Calculated properties

r²SCAN gives the (310) surface of B2 TiAl [Pm-3m] a surface energy of 1.78 J/m2.
r²SCAN predicts that the (101) face of Ba2Fe2LiN3 [C2/c] has a surface energy of 0.82 J/m2.